W2S3Se (P-3m1), +2.4% biaxial strain in the (0001) plane
functional: PBE+D3(BJ)
cell volume per atom: 18.7 Å³ per atom